Computed values

YPt<sub>2</sub>Al [P6<sub>3</sub>/mmc, hexagonal], He in an interstitial position by r²SCAN => He–host binding energy for a single guest atom -1.51 eV, change in cell volume induced by one extra helium atom 4.3 Å³, M<sub>tot</sub>(host cell + one He atom) − M<sub>tot</sub>(host cell) 0.00 Bohr magnetons
Ti<sub>4</sub>CuAu<sub>3</sub> [Pmm2, orthorhombic], (010)-oriented surface by GGA-PBEsol => surface energy γ 2.0 J m⁻²